gas-phase reaction Hf(MeCp)2(CH3)2 + Si(OH)(NH2)3 → Hf(OSi(NH2)3)(MeCp)2(CH3) + CH4, second reactant: a molecular model of a silanol on nitride; surface modeled: silicon nitride
functional: ωB97X-D3(BJ)
length of the newly formed Hf–O bond in the first product: 1.96 Å
first-product Mayer bond order for the newly created Hf–O bond: 0.97
q_Hirshfeld(Hf) in product 1: 0.58 e
H-C distance (new bond, second product): 1.10 Å
MBO of the newly formed H–C bond in product 2: 1.00